Compound; Space group; Case; Theory; Remark; E_f [eV]
tetragonal Ta4N3; I4/mmm; v_N⁰, most stable N vacancy, N chemical potential set to that of the pure element; r2SCAN+rVV10 on rescaled r2SCAN geometries; not checked against measurements; 2.1